rhombohedral CoO₂Pt (R3̄m) | PBEsol | atomic volume: 10.1 Å^3/atom